First-principles data

PET-OMAD-S (machine-learned potential) predicts that PtPbSeTe [P4/mmm] has a lowest optical phonon at the zone centre (negative if imaginary) of -69.11 cm⁻¹.